First-principles data

formula	symmetry	system	method	conduction band minimum below the vacuum level [eV]
scandium(III) sulfide	Fddd	(001) slab, 16.4 Å thick film	LDA	4.59